First-principles data

Task: estimate the LAK on r²SCAN geometries result for an In atom (neighbours O at 2.14, 2.17, 2.18, 2.24 and 2.27 Å; H at 1.93 Å; nearest metal Zn at 3.19 Å; 1.93 Å from the defect) at an O vacancy with one H 2.2 Å away (charge 0; as H on metal; the missing O was bonded to 2 In and 1 Ga; the metals nearest to the vacant site are Ga at 1.7 Å, In at 2.0 Å, In at 2.4 Å, Ga at 3.4 Å and Zn at 3.5 Å) in amorphous In-Ga-Zn oxide (In:Ga:Zn = 3:1:2) (remark: not checked against measurements; a learned potential made the glass; the isotropic part lacks core polarization; this form is never the stable one in HSE06).
Answer: isotropic hyperfine constant A_iso of ¹¹⁵In 232 MHz, smallest-magnitude principal value of the ¹¹⁵In hyperfine tensor 215 MHz, intermediate-magnitude principal value of the ¹¹⁵In hyperfine tensor 217 MHz and largest-magnitude principal value of the ¹¹⁵In hyperfine tensor 263 MHz

Task: estimate the ωB97M-V/SMD//B3LYP-D4 result for OH⁻-induced splitting of Sn(OH)F2-OSn(OH)3 (SnO2 model cluster) at its Sn–O bond under aqueous conditions (reactants plus 3 explicit H2O, etchant conc. 1 M, hydrolysis route) (remark: this method missed its lab check; the metal has fewer neighbors than in many solids, so may react far more easily than its film; the metal may hold too few waters; ωB97M-V's barriers on metals are below measured ones; forms with a further bridge, which can be much lower, were left out).
Answer: maximum Gibbs energy rise from the reactants or any minimum to a later transition state at 25 °C 53.6 kJ/mol and log10 of the per-bond transition state theory rate in s⁻¹ at 25 °C in 1 M etchant 3.4

Q: What does RPBE//rev-vdW-DF2 give for the reaction HfCpCl* → HfCl* + (Cp)* on Hf/N-terminated HfN(100) (remark: this method puts whole depositions too far uphill)?
A: The reaction energy with each species adsorbed separately is 1.43 eV.

Task: estimate the PBEsol result for diffusion of the pair of substitutional Ti and a vacancy on Al sites along the Σ5 (210)[001] symmetric tilt grain boundary in L12 Al3Sc (remark: not checked against measurements; not relaxed in its magnetic state).
Answer: barrier height for diffusive migration along [001] 0.80 eV, barrier height for diffusive migration along [1-20] 1.19 eV, excess migration barrier over bulk for the easiest direction -0.30 eV and migration barrier in the easiest direction minus the bulk's, plus the segregation energy -1.55 eV

Q: What does PBEsol give for S diffusion along the (10-11)[1-210] symmetric tilt grain boundary in hcp Ru (remark: the same calculation in r2SCAN missed its lab check)?
A: The substitutional sulfur energy relative to the most stable sulfur state there is 0.00 eV, the relative energy of the substitutional S–vacancy pair on Ru sites, referenced to the most stable S state there is 1.38 eV and the relative stability of the S interstitial/interstitialcy (energy above the lowest-energy S state there) is 1.23 eV.

Q: What does optB86b-vdW on r²SCAN geometries give for Ga migration by the vacancy mechanism in Ti2AlC (P63/mmc) (on Al's site, paired with a vacancy of Al) (remark: not checked against measurements; activation energies built on it missed their lab check)?
A: The in-plane migration barrier, (001) plane is 0.81 eV and the highest saddle-point energy for solute jumps, relative to the most stable solute–vacancy pair is 0.66 eV.

Q: What does RPBE//r²SCAN+rVV10 give for the ligand transfer F* + B(NMe2)3 → NMe2* + BF(NMe2)2, which hands NMe2 to a top Zn atom (originally bonded to 4 F and 1 O) on F-terminated wurtzite ZnO(10-10) with 11.9 F/nm² (surface area of 1.34 nm² per cell) (remark: not checked against measurements; other bonds change too; the product has a lower form; the surface is metastable, as it has a lower form)?
A: The energy change of reaction, separated reactants to products after desorption is 0.56 eV and the desorption energy of the product molecule is -0.04 eV.

Task: estimate the LDA on r²SCAN+rVV10 geometries result for a shorted capacitor of polar (Pca21) Hf0.5Zr0.5O2 (001) between Ti-ended TiN(111) electrodes (8 cation planes thick, ordered alloy, rock-salt TiN strained to fit the film, abrupt single-domain model, polarization counted from cubic fluorite, with Ti in place of all the outermost cations at its top interface) (remark: not checked against measurements; sensitive to spin; electrons in the film probably pin an interface's barrier).
Answer: shift in the average of the top and bottom electron barriers on switching the polarization from down to up -0.06 eV